DFT results

* CaMgAg2Au3 (C2): DFT-PBEsol volume 19.0 Å³ per atom
* Al2GaPAs2 (Imm2), shear strain of +2.25% between the [100] and [001] directions: DFT-PBEsol static dielectric constant 12.2
* In5BP2As4 (P4mm): DFT-PBEsol formation energy 0.18 eV per atom
* Ru3Pt (Imm2), shear strain of +4.5% between the [100] and [010] directions: r2SCAN+SOC calculated band gap 0.00 eV
* ZrTiVN4 (Cmc21): hybrid DFT (HSE06) density of states within about 0.4 eV of the Fermi level 0.100 states/eV per atom
* C9H10As2 (P2_1): rVV10 shear modulus (Hill average) 2.82 GPa, Young's modulus (Hill average) 7.73 GPa, Poisson's ratio (Hill average) 0.371
* Pd3Si (Pm-3m), fixed Ni3Si cell: hybrid DFT (HSE06) density of states within about 0.2 eV of the Fermi level 0.154 states/eV per atom, mean Fermi velocity 3.575 10⁵ m/s, shear modulus (Hill average) 226.0 GPa, Young's modulus (Hill average) 617.4 GPa, elastic constant C11 948.0 GPa, elastic constant C12 678.8 GPa
* CsVCl6 (F-43m): optPBE-vdW formation energy -1.50 eV per atom
* TiReS4 (P-3m1), at 3 GPa: DFT (LDA) calculated band gap 0.00 eV
* ZnNbF6 (Fm-3m), -1.5% (001) biaxial strain, out-of-plane dimension fixed: DFT (r2SCAN) energy relative to the unstrained cell 6.426 meV/atom, mean in-plane stress, positive in tension -4.053 GPa
* PbHgSeTe (P3m1): TPSSh calculated band gap 0.28 eV
* RbLiIrF6 (P312): DFT-PBEsol volume 16.5 Å³ per atom
* KMnVF6 (P312), -1% biaxial strain in the (0001) plane: DFT (r2SCAN) volume 15.8 Å³ per atom
* HfMnCoPt (Pmmm), +1% biaxial strain in the (001) plane: MACE-MPA-0 (machine-learned potential) energy relative to the unstrained cell 2.347 meV/atom, mean in-plane stress, positive in tension 2.485 GPa
* BaMnOsO6 (P-31c): TASK net magnetic moment 0.56 μB per atom
* AuGaSTe (P3m1): PET-OMAD-S (machine-learned potential) (remark: doubtful: it includes the strain energy of another functional's geometry) formation energy -0.06 eV per atom